r²SCAN predicts that monoclinic WO$_3$ [P2$_1$/c] (uniaxially strained by -1% along [100]) (remark: doubtful: the cell's symmetry or starting geometry may have kept it from a lower structure) has a lowest optical phonon at the zone centre (negative if imaginary) of -29.22 cm⁻¹.